[r2SCAN meta-GGA] Cd solute at the (10-12)[1-210] symmetrical tilt grain boundary in hcp Ti, substituting for Ti 2.0 Å from the boundary plane, one solute atom per 0.81 nm² (remark: this method missed its lab check; the host has moments that may be an artifact): dopant or impurity segregation energy, bulk Ti substitutional site as zero (negative if trapped) = -0.11 eV